When a (110)-oriented half-Heusler YAuSn surface (F-43m, cubic) (11.7 Å film) is calculated with PW91, the work function Φ is 3.92 eV.
We ran DFT-PBEsol on the barium titanium tin oxide Ba2TiSnO6 (Fm-3m, cubic) and found that its formation energy is -2.75 eV per atom.
When N substituting for O (4-fold site) in monoclinic ZrO2 (P21/c) (1 in 16) is calculated with DFT-PBE, the total magnetization of the cell is 0.999 Bohr magnetons.
When CSi2 (Imma, orthorhombic) is calculated with PET-OMat-S (machine-learned potential), the mean atomic volume is 12.5 Å3/atom.
We ran DFT-PBEsol on a Ga substitutional on Si (Ga_Si) (site 3 of 3) in Ti3MoSi3Ge (Pmm2, orthorhombic) (under -2.4% of biaxial strain in the (001) plane (on the ordered crystal's own axes), 8.33% Ga) and found that its average DOS within approximately ±0.4 eV of the Fermi level is 0.639 states/eV per atom.
We ran DFT-r2SCAN on a neutral Cu-on-S antisite (Cu_S) (next to 1 Li and 3 Zr) in lithium copper zirconium sulfide LiCuZr4S8 (I-4m2, tetragonal) (28-atom cell) and found that its average DOS within approximately ±0.4 eV of the Fermi level is 0.418 states/eV per atom.
When Ga2Sc2PN3 (I4/mmm, tetragonal) is calculated with MACE-MPA-0 (machine-learned potential), the formation energy is -0.75 eV per atom.
When a Nb substitutional on W (Nb_W) in WMoS3Se (P3m1, trigonal) (1 in 4) is calculated with MACE-MPA-0+D3(BJ) (machine-learned potential), the substitutional energy is -0.40 eV.
We ran DFT-PBE on an Al substitutional on Sn (Al_Sn) in cadmium metastannate (R32, rhombohedral) (1 in 6) and found that its cell length a is 5.578 Å, its length of lattice vector c is 14.44 Å, its average distance from the dopant site to its 6 nearest neighbors is 1.980 Å and its change in average atomic volume is -2.693 %.
We ran GFN1-xTB (tight binding) on zinc-blende SiSn and found that its mean atomic volume is 27.4 Å3/atom.
When the scandium gallium indium nitride ScGa3In2N6 (Pm, monoclinic) is calculated with DFT-PBEsol, the mean atomic volume is 10.8 Å3/atom.
We ran DFT-PBE on an O substitutional on P (O_P) in B4P3N (P-43m, cubic) (1 in 12) and found that its total magnetization of the cell is 0.969 Bohr magnetons and its maximum spin magnetic moment on a single atom is 0.266 Bohr magnetons.